Calculated properties

HSE run on H_i in the interfacial region of GeO2 on Ge(001), depth of 0.3 Å in amorphous GeO2 from interface 2, 1 O neighbor(s) in charge state +1, 1 Ge neighbor(s) in charge state -1 (remark: one site in one model; shallow levels aren't counted) finished: stable charge across the gap of Ge = 1 e
TASK run on interstitial H near the interface of HfO2 on Ge(001), 3.9 Å into the Ge from interface 1, the upper (001) face of Ge against HfO2, bonded to 1 Ge at charge +1, bonded to 1 Ge at charge -1 (remark: one site in one model; shallow levels aren't counted; includes a wider rearrangement of the stack; its depth differs with its charge) finished: stable charge across the gap of Ge = 1 e